Formula & Symmetry & System & Functional & Result \\
\hline
KCdCrBr$_6$ (potassium cadmium chromium bromide) & P312 & +0.5% (0001) biaxial strain & SevenNet-l3i5 (machine-learned potential) & energy relative to the unstrained cell 0.192 meV/atom; mean in-plane stress, positive in tension 0.179 GPa \\
Ni3Au4 & I4/mmm & +1.2% uniaxial strain along [100] & EAM (force field) & energy relative to the unstrained cell 0.301 meV/atom; uniaxial stress, positive in tension 0.518 GPa \\
Ba$_2$InP$_2$ (barium indium phosphide) & Cmc2$_1$ & +1% (001) biaxial strain & DFT-PBEsol & energy relative to the unstrained cell 0.844 meV/atom; mean in-plane stress, positive in tension 0.465 GPa \\
Ni$_3$In$_2$Te$_2$ (nickel indium telluride) & C2/m & +0.5% (100) biaxial strain & PET-OMAD-S (machine-learned potential) & energy relative to the unstrained cell 0.332 meV/atom; mean in-plane stress, positive in tension 0.419 GPa \\
C1 K1 N5 O2 & Cc & -0.5% (001) biaxial strain & DFT-PBEsol & energy relative to the unstrained cell 0.148 meV/atom; mean in-plane stress, positive in tension -0.109 GPa \\
pyrochlore Bi$_2$Sn$_2$O$_7$ & Fd$\bar{3}$m & +1% (110) biaxial strain & DFT-r2SCAN & energy relative to the unstrained cell 2.207 meV/atom; mean in-plane stress, positive in tension 2.887 GPa \\
C$_{10}$H$_{12}$N$_2$O$_8$S$_2$ & P$\bar{1}$ & -1% (001) biaxial strain & PET-OMat-S+D3(BJ) (machine-learned potential) & energy relative to the unstrained cell 0.127 meV/atom; mean in-plane stress, positive in tension -0.160 GPa \\
Ga2 In2 P1 Sb3 & P3m1 & -1.6% (0001) biaxial strain & optPBE-vdW & energy relative to the unstrained cell 4.566 meV/atom; mean in-plane stress, positive in tension -1.439 GPa \\